Computed values

silanol-terminated SiO2(101) in the α-cristobalite structure, αOH = 4.9 OH/nm² (single silanols only), reaction O-V(NEtMe)3* → O-VH(NEtMe)2* + MeN=CHMe (β-hydride elimination; following O-H* + V(NEtMe)4 → O-V(NEtMe)3* + HNEtMe; the grafted V is bonded to one O of the surface), 1.63 nm² cell; rev-vdW-DF2//r²SCAN+rVV10 (remark: not checked against measurements); activation energy Ea: 1.70 eV; backward barrier from the adsorbed products: 0.40 eV; effective energy barrier including the desorption step (largest climb from any state to any later state): 2.12 eV
amorphous In-Ga-Zn oxide (In:Ga:Zn = 3:2:1), Ga atom (bonded to 6 O at 1.91 to 2.16 Å), defect-free, quenched sample 5; r2SCAN (remark: such values missed their lab check; a learned potential made the glass); C_Q (e²qQ/h) of ⁷¹Ga: 16.0 MHz; EFG asymmetry parameter η: 0.86
amorphous indium gallium zinc oxide with an atomic ratio of In:Ga:Zn = 3:1:2, O atom (bonded to 2 In and 2 Zn; 2.93 Å from the defect) at an O vacancy (charge +2; the missing O was bonded to 2 In and 1 Zn; nearest metals Zn at 2.2 Å, In at 2.3 Å, In at 2.4 Å, Zn at 2.7 Å and In at 3.0 Å); LAK on r²SCAN geometries (remark: such values missed their lab check; a learned potential made the glass; includes a lasting rearrangement of the glass); ¹⁷O QCC (C_Q): 2.17 MHz
the reaction AlH(CH3)2* → Al(CH3)2* + H* on Al-terminated Al3Ti(110) precovered with 3.6 CH3CH(CH3)O per nm², 1.4 nm² cell; RPBE//rev-vdW-DF2 (remark: the layer rearranges into a higher form than its reference, and a lower one may exist; the barrier may be too low, as DFT didn't follow the whole path; it binds differently on the clean surface); transition-state destabilisation relative to the clean surface, both energies referenced to the gas (positive = less stable): 1.92 eV
clean m-HfO2(-111), surface O atom (bonded to 2 Hf, and to Zr of the adsorbate; 0.1 Å above the adsorbate-free surface's top heavy atom) beside intact adsorbed Zr(NMe2)4, coverage 0.76 per nm²; r²SCAN+rVV10; shortest O–Hf bond length: 2.06 Å; longest O–Hf bond: 2.16 Å; O–Zr(ads) bond length: 2.18 Å
Ga7AlAs8 (F-43m, No. 216), H interstitial, an ordered alloy; r²SCAN with HSE06 band edges (remark: a lower state may be missing; spin-orbit coupling matters here, and is left out); charge-state transition level (+1/−1) referenced to the VBM: 0.80 eV; charge-state transition level (+1/−1) under the CBM: 0.68 eV
aqueous cleavage of the Si-O bond of SiF-O at a corner of the prism Si6O9, on the edge between its two triangles, whose other corners bear H (a cluster model of SiO2) by water, 3 further explicit waters, in pure water, associative path; ωB97M-V/SMD//B3LYP-D4 (remark: this method missed its lab check); electronic energy of adduct INT3 minus the sum of the electronic energies of the isolated reactants: 11.7 kJ/mol; electronic energy change from the isolated reactants to the fourth TS (cleavage of the silicon–oxygen bond): 9.6 kJ/mol; Eel(product complex) − Eel(separated reactants): -33.8 kJ/mol
bixbyite indium sesquioxide, vanadium at the In position, charge 0, spin 1, on the In site with 6 O at a mean 2.19 Å, about C2 symmetry, nucleus: In with 6 O at 2.14 to 2.23 Å, 3.33 Å from the atom with the most spin, mean of 2 alike; PBEsol on HSE06 geometries (remark: rough, as it's sensitive to the k-mesh; the isotropic part lacks core polarization); isotropic hyperfine coupling constant a_iso for ¹¹⁵In: 55.5 MHz; ¹¹⁵In dipolar hyperfine coupling T (A∥ = A_iso + 2T): 0.91 MHz
clean Ge(100)-p(2×2) buckled-dimer surface after addition of 9.4 Cl atoms per nm², recoil ejection of GeCl3 from the surface, kick along the outward normal to the group GeCl3 as a whole, which has 1 Ge-Ge bond to the surface and whose Ge lies 1.39 Å below the highest atom, 1.28 nm² cell at 0 K; r²SCAN molecular dynamics (remark: not checked against measurements); estimated outward kinetic energy of the ejected GeCl3 after a recoil of 2.931 eV: 0.25 eV; estimated outward kinetic energy of the ejected GeCl3 after a recoil of 3.309 eV: 0.60 eV
2H-aluminium nitride, Hg at the Al position, charge 0, spin 1/2, about C3v symmetry, nucleus: Al with 4 N at 1.89 to 1.90 Å, 2.78 Å from the atom with the most spin; PBEsol on HSE06 geometries (remark: the isotropic part lacks core polarization); isotropic hyperfine parameter a for ²⁷Al: 3.89 MHz; ²⁷Al anisotropic hyperfine constant b (A∥ = a + 2b): 0.37 MHz
Fe_6 cluster on TiN(111) with F at 100% of the next-layer N sites; r²SCAN+rVV10 (remark: an idealized termination; this method missed its lab check; reactions weren't searched for, so a lower one may exist); energy difference E(surface bonds broken) − E(lowest intact form): -1.27 eV
MgZnSe2 (P-4m2, No. 115), Mo at the Zn position, an ordered alloy; DD-RSH-CAM; maximum stable charge state, q_max: 2 e; lowest stable defect charge state: -1 e
Nb_6 on graphene, lowest form found, unreacted with the surface; rev-vdW-DF2 (remark: the same calculation in r2SCAN+rVV10 missed its lab check); cluster binding energy per atom vs. separated adatoms on the surface (positive = bound): 3.29 eV; E_detach (one atom to an isolated adatom): 4.27 eV; E_f/atom, referenced to the bulk metal: 2.38 eV; reaction energy for dissociation into adsorbed fragments of 4 and 2 atoms: 5.47 eV; reaction energy for dissociation into adsorbed fragments of 3 and 3 atoms: 4.52 eV
single Ag atom adsorbed at an A-type, square-microfaceted step of Os(0001); r²SCAN+rVV10 (remark: this method missed its lab check on metal adatoms); step-foot adsorption energy, E_ads = E(slab+atom) − E(slab) − E(atom): -3.761 eV
pre-reaction complex of the gas-phase oxidative addition Co(CO)2(NO) + HBr → CoHBr(CO)2(NO), singlet; PW6B95-D3(BJ)//ωB97X-D3(BJ) (remark: not checked against measurements; spin-contaminated); 298 K enthalpy referenced to the isolated reactants: -34.3 kJ/mol
F-terminated m-HfO2(-111) (18.3 F nm⁻²), reaction Hf(NH3)* + 4 F* → Hf vacancy + HfF4(NH3)(g) at a top Hf atom (originally bonded to 6 F; already out on the surface, 6.3 Å from its lattice site), in a rebuilt form of the surface, 1.31 nm² cell; r²SCAN+rVV10 (remark: not checked against measurements; the surface has many rebuilt forms, and lower ones may exist; the surface is metastable, as it has a lower form); etch product desorption energy: 3.10 eV
amorphous GaZnO_x (Ga/Zn = 1/1), O atom (bonded to 2 Ga and 2 Zn at 1.88 to 2.26 Å), defect-free, quenched sample 5; r2SCAN (remark: such values missed their lab check; a learned potential made the glass); ¹⁷O QCC (C_Q): 4.15 MHz; EFG asymmetry parameter η: 0.09
amorphous indium gallium zinc oxide with an atomic ratio of In:Ga:Zn = 5:1:6, In atom (bonded to 6 O at 2.12 to 2.26 Å), defect-free, quenched sample 7; r2SCAN (remark: such values missed their lab check, which had only other elements; a learned potential made the glass); QCC C_Q for In-115: -121 MHz; EFG asymmetry parameter η: 0.58
the reaction SiF2CH3* → CH3* + SiF2* on Si-terminated HfSi(210) (axes b < c < a); RPBE//rev-vdW-DF2 (remark: not checked against measurements); ΔE of reaction with adsorbates at infinite separation: 0.92 eV
anatase (titania), Ni at the Ti position, charge -1, spin 1/2, about D2d symmetry, nucleus: Ti with 6 O at 1.85 to 1.99 Å, 3.75 Å from the atom with the most spin, mean of 4 alike; PBEsol on HSE06 geometries (remark: hardly checked against measurements for such a metal); ⁴⁷Ti Fermi contact term a_iso: -0.82 MHz; dipolar hyperfine constant T for ⁴⁷Ti (A∥ = a_iso + 2T): -0.51 MHz
N_O near the a-Al2O3/a-In3GaZn2O8 interface, 6.9 Å into the amorphous In3GaZn2O8 from interface 1, at a site bonded to 1 Ga + 1 In + 2 Zn; TASK (remark: one site in one model; includes a wider rearrangement of the stack; not converged with the cell's size; its depth differs with its charge; the same calculation in HSE06 missed its lab check); effective correlation energy U_eff at charge state +4: -0.71 eV; effective correlation energy U_eff at charge state +3: 1.06 eV
antipolar orthorhombic (Pbca) HfO2 co-doped with 6.25 cat.% Si and 6.25 cat.% Sn, stress-free, one quasi-random Hf28Si2Sn2O64 cell; r²SCAN+rVV10 (remark: not checked against measurements); shortest axis of the pseudocubic unit cell: 4.969 Å; intermediate pseudo-cubic cell parameter: 5.047 Å; maximum pseudocubic lattice parameter: 5.182 Å
diffusion of the Ta vacancy along the Σ13 (31-40) twin boundary in WC-type TaN; RPBE (remark: not checked against measurements); migration activation energy Ea,m parallel to [0001]: 1.03 eV; migration activation energy Ea,m parallel to [5-720]: 3.70 eV; lowest-direction migration energy relative to bulk: -0.68 eV; migration barrier in the easiest direction minus the bulk's, plus the segregation energy: -1.59 eV
molybdenum hemicarbide (Pbcn, No. 60), migration of the Be interstitial, axes a < c < b; RPBE on r²SCAN geometries (remark: not checked against measurements); activation energy for migration within the (010) plane: 1.97 eV; migration energy for three-dimensional diffusion: 2.05 eV; dissolution energy of Be at the rate-limiting saddle point (reference: bulk beryllium): 3.66 eV